Calculated properties

Calculations on a Te substitutional on Cl (Te(Cl)) in a sheet of HfS2Cl2 (1 out of 12) with HSE03 (remark: doubtful) yield an electron affinity of 5.11 eV.

Calculations on the (010) face of double perovskite Sr2LuBiO6 (slab thickness = 5.9 Å) with HSE12s+SOC yield an electron affinity of 3.14 eV.

Calculations on the (100) face of MgCdZn3Te5 (Imm2) (slab thickness = 6.6 Å) with PBEsol yield an electron affinity of 3.77 eV.

Calculations on the (010) face of laurionite-type SrHOI (slab thickness = 4.2 Å) with HSE06 yield an electron affinity of 1.64 eV.

With r2SCAN+SOC, we obtain for a 2D form of TiS2I2 (C2/m) (layer number N = 1) an electron affinity of 5.02 eV.

Calculations on the (11-20) surface of Sr3SSe2 (P-3m1) (4.3 Å film) with r2SCAN+D3(BJ)-ATM yield an electron affinity of 1.78 eV.

With N12-SX, we obtain for a 2D form of GaAlSeS (P3m1) (2L) (remark: doubtful) an electron affinity of 3.06 eV.

With vdW-DF3-opt2, we obtain for the (100) face of CdHg2S3 (Imm2) (slab thickness = 12.4 Å) an electron affinity of 5.20 eV.

With r2SCAN+D3(BJ), we obtain for a 2D form of silicon monoselenide (Cmc21) (layer number N = 1) an electron affinity of 4.11 eV.

Calculations on a (110) film of RbScO2 (about 10 Å thick (on the ordered crystal's own axes), with K for the outermost Rb) with r2SCAN yield an electron affinity of 1.32 eV.

Calculations on a (010)-cut slab of KLi2Sb (slab thickness of about 14 Å, indexed in the ordered cell, Li atoms nearest the surface replaced with Na) with TM yield an electron affinity of 1.57 eV.

Calculations on the (001) face of lanthanum orthoantimonate (I41/a) (slab thickness = 5.8 Å) with r2SCAN yield an electron affinity of 3.79 eV.

With TASK, we obtain for a 2D form of FeMoO4Cl (P4/nmm) (layer number N = 1) (remark: not the ground state) an electron affinity of 6.38 eV.

With r2SCAN+D4, we obtain for a 2D form of BaBi2O4 (C2/m) (2L) an electron affinity of 1.70 eV.

With r2SCAN+D3(BJ), we obtain for a 2D form of Nb3TeI7 (P3m1) (3L) (remark: doubtful) an electron affinity of 4.13 eV.

Calculations on a (10-10) film of BaO (about 8 Å thick, with Sr for the outermost Ba) with SCAN+rVV10 yield an electron affinity of 1.42 eV.

Calculations on the (100) surface of KCdAs (P4/nmm) (11.3 Å film) with LDA yield an electron affinity of 3.53 eV.

With PBEsol, we obtain for the (100) face of CdZn2SeTe2 (I-4m2) (slab thickness = 6.4 Å) an electron affinity of 3.89 eV.

With r2SCAN, we obtain for the (100) face of KGeF3 (P21/m) (slab thickness = 13.5 Å) an electron affinity of 1.41 eV.

With HSE12, we obtain for the (11-20) surface of Lu2O2Se (P-3m1) (5.6 Å film) an electron affinity of 2.13 eV.

With PBEsol, we obtain for Se substituting for Cl in a sheet of InAlCl6 (1 in 24) (remark: doubtful) an electron affinity of 6.36 eV.

Calculations on the (010) face of CuBSSe (Cc) (slab thickness = 10.8 Å) with BEEF-vdW yield an electron affinity of 4.08 eV.

Calculations on a (100)-cut slab of Na2Tl3Br5 (slab thickness of about 13 Å, indexed in the ordered cell, Tl atoms nearest the surface replaced with In) with HSE12+SOC yield an electron affinity of 3.04 eV.

With HSE12, we obtain for the (100) surface of RbCa2Cl5 (Immm) (6.3 Å film) an electron affinity of 1.88 eV.